DFT results

We ran vdW-DF on the (10-10) surface of In2GaN3 (P-3m1) (11.0 Å film) (remark: doubtful: it includes the strain energy of another functional's geometry) and found that its surface energy is 1.62 J/m².
When the (11-20) rhombohedral LaCaPTe surface (R3m) (t_film = 10.8 Å) is calculated with mBEEF (remark: doubtful: it includes the strain energy of another functional's geometry), the surface energy is 0.88 J/m².
We ran HSE06 on the (10-10) hexagonal Mn3Zr3Ge2Si surface (P-62m) (t_film = 5.7 Å) (remark: doubtful: it includes the strain energy of another functional's geometry) and found that its surface energy is 2.25 J/m².
We ran HISS on the (0001) hexagonal CmCl3 surface (P6_3/m) (t_film = 10.3 Å) (remark: doubtful: it includes the strain energy of another functional's geometry) and found that its surface energy is 0.37 J/m².
We ran rev-vdW-DF2 on the (110) CsCl-type HgCa surface (Pm-3m) (t_film = 10.5 Å) and found that its surface energy is 0.72 J/m².
We ran LDA on the (001) monoclinic MnTiO4 surface (P2/c) (t_film = 9.7 Å) (remark: not the ground state; doubtful: it includes the strain energy of another functional's geometry) and found that its surface energy is 1.66 J/m².
We ran PBEsol on the (010) surface of NbPtGe (Pnma) (9.8 Å film) and found that its surface energy is 2.17 J/m².
When the (001) surface of Mg4Pt2Ga3 (C2/m) (10.9 Å film) is calculated with PBEsol, the surface energy is 1.05 J/m².
When the (110) tetragonal Al4CuNi5 surface (P4/mmm) (t_film = 8.1 Å) is calculated with HSE06 (remark: doubtful: it includes the strain energy of another functional's geometry), the surface energy is 1.75 J/m².
We ran PET-OMat-S (machine-learned potential) on the (001) surface of Ta3Mo (P21/m) (11.0 Å film) and found that its surface energy is 2.66 J/m².
When the (110) surface of Ba2LaRhO6 (Fm-3m) (9.0 Å film) is calculated with PBEsol, the surface energy is 1.11 J/m².
When the (110) full-Heusler Ru2TiSi surface (t_film = 14.7 Å) is calculated with optB88-vdW (remark: doubtful: it includes the strain energy of another functional's geometry), the surface energy is 2.58 J/m².
When the (100) surface of Zr2AuC (Cmcm) (4.9 Å film) is calculated with PET-OMat-S (machine-learned potential), the surface energy is 2.00 J/m².
When the (010) orthorhombic MoNb11 surface (Cmmm) (t_film = 6.9 Å) is calculated with HSE06 (remark: doubtful: it includes the strain energy of another functional's geometry), the surface energy is 2.34 J/m².
When the (110) tetragonal InNbZr2 surface (P4/mmm) (t_film = 12.4 Å) is calculated with r2SCAN, the surface energy is 1.70 J/m².
When the (10-10) surface of Ni2H (P-3m1) (10.9 Å film) is calculated with HSE06 (remark: doubtful: it includes the strain energy of another functional's geometry), the surface energy is 0.61 J/m².
When the (100) tetragonal AlGa2Zr surface (I-4m2) (t_film = 5.8 Å) is calculated with r2SCAN+SOC, the surface energy is 1.70 J/m².
When the (110) tetragonal Co2WTi3 surface (P4/mmm) (t_film = 8.6 Å) is calculated with EAM (force field), the surface energy is 1.79 J/m².
We ran PBEsol on the (101) surface of Sr5Mg4Zn (P4/mmm) (8.0 Å film) and found that its surface energy is 0.58 J/m².
We ran PBEsol on the (100) orthorhombic ordered PbSe0.5Te0.5 surface (Pmn2_1) (t_film = 11.4 Å) and found that its surface energy is 0.39 J/m².
We ran HSE06 on the (110) cubic MoV2Ti surface (Fm-3m) (t_film = 6.5 Å) (remark: doubtful: it includes the strain energy of another functional's geometry) and found that its surface energy is 2.49 J/m².
We ran HSE06 on the (100) orthorhombic Al3GaBAs5 surface (Imm2) (t_film = 7.7 Å) (remark: doubtful: it includes the strain energy of another functional's geometry) and found that its surface energy is 0.73 J/m².
We ran WC on the (11-20) surface of AuInBi (P3m1) (7.0 Å film) (remark: doubtful: it includes the strain energy of another functional's geometry) and found that its surface energy is 0.66 J/m².
We ran r2SCAN on the (100) surface of In5As4Sb (Imm2) (6.6 Å film) and found that its surface energy is 0.57 J/m².
When the (100) monoclinic Nb4Ti surface (C2/m) (t_film = 13.4 Å) is calculated with r2SCAN, the surface energy is 2.51 J/m².
When the (010) orthorhombic Zn2MgTe3 surface (Cmc2_1) (t_film = 11.4 Å) is calculated with BLYP (remark: doubtful: it includes the strain energy of another functional's geometry), the surface energy is 0.25 J/m².
We ran r2SCAN+SOC on the (100) tetragonal WZr2Ge2 surface (P4/mbm) (t_film = 10.2 Å) and found that its surface energy is 2.37 J/m².
When the (11-20) hexagonal Zr4GeC2As surface (P-6m2) (t_film = 6.7 Å) is calculated with r2SCAN+D3(BJ), the surface energy is 2.28 J/m².
We ran r2SCAN+SOC on the (10-10) hexagonal SnTi6Sb2 surface (P-62m) (t_film = 12.4 Å) (remark: doubtful: it includes the strain energy of another functional's geometry) and found that its surface energy is 1.63 J/m².
We ran HSE06 on the (0001) trigonal SnGa2Co2 surface (P-3m1) (t_film = 9.7 Å) (remark: doubtful: it includes the strain energy of another functional's geometry) and found that its surface energy is 1.58 J/m².
We ran BEEF-vdW on the (100) monoclinic InPt2Ca2 surface (C2/c) (t_film = 19.3 Å) (remark: doubtful: it includes the strain energy of another functional's geometry) and found that its surface energy is 0.92 J/m².
When the (010) surface of In2GaP2As (Cm) (8.2 Å film) is calculated with HSE06, the surface energy is 0.62 J/m².